| Formula | Space group | System | Theory | Remark | Axial ⁹¹Zr hyperfine coupling b (A∥ = a + 2b) [MHz] |
|---|---|---|---|---|---|
| monoclinic zirconia | P21/c | defect pair of substitutional Cl on the O site and the F interstitial, charge -1, spin 1/2, on the O site with 3 Zr at a mean 2.09 Å, about C1 symmetry, nucleus: Zr with 7 O at 2.05 to 2.28 Å, 5.63 Å from the atom with the most spin | r2SCAN on HSE06 geometries | hardly checked against measurements for such a metal; the orbital term is left out, and may be large; the isotropic part lacks core polarization; in a test radical the isotropic part was over 25% off the all-electron value | 0.25 |
| HZO | Pc | defect pair of substitutional Al on the Hf site and substitutional Ga on the Hf site, polar orthorhombic phase, Hf and Zr in alternate (001) planes, charge -1, spin 1/2, about C1 symmetry, nucleus: Zr with 7 O at 2.02 to 2.31 Å, 2.22 Å from the atom with the most spin | DD-PBE0 on HSE06 geometries | this charge is never the stable one; the isotropic part lacks core polarization | -0.52 |